DFT results

| Crystal | System | Functional | Remark | Result |
|---|---|---|---|---|
| formation of OH* and H* from H2O* on the Ru(0001) slab with Cp preadsorbed at a surface density of 1.9 nm⁻² | 1.59 nm² surface supercell | harmonic transition-state theory on RPBE//rev-vdW-DF2 | - | log10 of the forward rate constant in s⁻¹ at 200 °C 6.6; log10 of the forward rate constant in s⁻¹ at 300 °C 7.6; log10 of the forward rate constant in s⁻¹ at 400 °C 8.3; lg(k_rev/s⁻¹) at 300 °C, site-normalised, unit coverages 4.4 |
| dissociation of adsorbed MoOF4 into adsorbed MoOF3 and F on CO-precovered Mo(110) (10.7 CO per nm²) | 1.12 nm² surface supercell | harmonic transition-state theory on optB88-vdW//rev-vdW-DF2 | the same calculation in rev-vdW-DF2 missed its lab check on clean surfaces' barriers; a ligand has nearly left the adsorbed molecule; may be too fast, as any rise to the separated fragments isn't counted | log10 of the forward rate constant in s⁻¹ at 200 °C 8.5; log10 of the forward rate constant in s⁻¹ at 300 °C 9.3; log10 of the forward rate constant in s⁻¹ at 400 °C 9.8 |
| H abstraction step Rh(N,N′-dimethylacetamidinate)(CO)2* → Rh(CH3NC(CH3)NCH2)(CO)2* + H* on rhodium(111) at a CH3 precoverage of 6.4 nm⁻² | 1.57 nm² cell, Me-amd: N,N'-dimethylacetamidinate | harmonic transition-state theory on rev-vdW-DF2 | this method missed its lab check on clean surfaces' barriers; may be too fast, as any rise to the separated fragments isn't counted | log10 of the forward rate constant in s⁻¹ at 200 °C 4.6; log10 of the forward rate constant in s⁻¹ at 300 °C 6.1; log10 of the forward rate constant in s⁻¹ at 400 °C 7.1 |
| formation of CH3C(CH2)(CH3)NH2* and H* from (CH3)3CNH2* on the Ir(111) slab with Cp preadsorbed at a surface density of 1.9 nm⁻² | 1.61 nm² surface supercell | harmonic transition-state theory on rev-vdW-DF2 | this method missed its lab check on clean surfaces' barriers; the layer has a lower arrangement that the search missed; may be too fast, as any rise to the separated fragments isn't counted | log10 of the forward rate constant in s⁻¹ at 200 °C 4.2; log10 of the forward rate constant in s⁻¹ at 300 °C 5.6; log10 of the forward rate constant in s⁻¹ at 400 °C 6.6 |